DFT results

| Formula | Space group | Theory | Magnetization M [μ_B/atom] |
|---|---|---|---|
| Ni3Ge4 | C2/m | DFT-r2SCAN | 0.00 |
| cubic cobaltous oxide | Fm-3m | r2SCAN+U | 0.00 |
| orthorhombic Y3NiRh2 | Cmcm | DFT-r2SCAN | 0.00 |
| orthorhombic Hf2ZrB4 | Immm | DFT-r2SCAN | 0.00 |
| rhombohedral ZnPtO3 | R3c | DFT-r2SCAN | 0.00 |
| trigonal Mg3Zn3Mn2Mo7ON14 | P3m1 | DFT-r2SCAN | 0.00 |
| Al6Sb4Te3 | Imm2 | r2SCAN+rVV10 | 0.00 |
| triclinic ZrF4·3H2O | P-1 | r2SCAN+rVV10 | 0.00 |
| monoclinic La2YTa3O12 | C2/c | DFT-r2SCAN | 0.00 |
| SiB8O8F12 | P1 | DFT-r2SCAN | 0.00 |
| monoclinic LaCu2O4 | C2/m | r2SCAN+U | 0.00 |
| rhombohedral WTe9O30 | R-3 | DFT-r2SCAN | 0.00 |
| trigonal ZrZnAs2 | P3m1 | DFT-HSE06 | 0.00 |
| gamma-Be2(BO3)F | - | DFT-r2SCAN | 0.00 |
| Ca2Hg11Pb5 | P-62m | DFT-r2SCAN | 0.00 |
| NiCoMn2O6 | R3 | r2SCAN+U | 0.10 |